Calculated properties

Calculations on Si₃GeSn₂ (11-20) (space group P3m1) (6.3 Å thick hydrogen-passivated film) with revPBE (remark: doubtful: it includes the strain energy of another functional's geometry) yield a surface energy referenced to the bulk and molecular H₂ of 0.175 J m-2.
Calculations on the (11-20) surface of α-MoB2 (space group P6/mmm) (10.6 Å film) with r2SCAN meta-GGA yield a vacuum work function of 5.30 eV.